Simulation summary

HSE06 run on gallium(III) antimonide (space group No. 136) finished: calculated lowest direct bandgap = 0.779 eV; vs experiment: GaSb (zinc blende, F-43m): band gap 0.73 eV (300 K, direct)
r2SCAN run on Na2TlFeO4 (space group No. 10) finished: length of lattice vector a = 5.572 Å, unit-cell parameter b = 3.205 Å, lattice parameter c = 5.704 Å